compound & case & method & remark & result \\
\hline
wz-AlN with a cation-site B concentration of 8.33% & biaxially strained (-2%) (0001) film, single Al$_{44}$B$_{4}$N$_{48}$ SQS, coherent polarization reversal through the layered hexagonal phase & GGA-PBEsol & not checked against measurements & activation barrier for ferroelectric switching 502.0 meV per formula unit; energy difference between the reversed and initial states at fixed dopant positions 0.0 meV per formula unit \\
the reaction ZrCl4* + SiH3* → ZrCl3* + SiH3Cl* on Si-terminated ZrSi2(021) (axes c < a < b) & - & harmonic transition-state theory on r2SCAN+rVV10//rev-vdW-DF2 & the same calculation in rev-vdW-DF2 missed its lab check on barriers; the saddle has no imaginary mode on a rigid slab & lg(k$_{f}$/s⁻¹) at 200 °C, site-normalised, unit coverages 1.8; lg(k$_{f}$/s⁻¹) at 300 °C, site-normalised, unit coverages 3.5; lg(k$_{f}$/s⁻¹) at 400 °C, site-normalised, unit coverages 4.7; log10 of the reverse rate constant in s⁻¹ at 300 °C, per site at unit coverages 10.4 \\
non-crystalline AlN & reaction Al-N + H2 → Al-H + H-N of one molecule with one Al-N bond, one reaction site selected for a low transition state, bond length 2.04 Å, 4 N on the attacked Al, 4 Al on the leaving N, angles to that bond at N of 87°, 114° and 116° & r2SCAN on r2SCAN+rVV10 geometries & barely checked against measurements; a learned potential made the glass; probably about 0.2 eV too low, to judge by coupled cluster on molecules; the search is unsure in glasses with a metal & transition-state energy relative to the gas-phase molecule and pristine glass 0.85 eV; activation energy relative to the molecule's lowest-energy state next to the bond 0.31 eV \\
isolated Co atom dissolved in borosilicate glass (B/Si = 4/15) & q = +1 e, averaged over the simulation cells & DD-PBE0 on r2SCAN geometries & not checked against measurements; the glass is a bond-switching model & diffusion barrier for 10 Å of travel starting at the global-minimum site 0.73 eV \\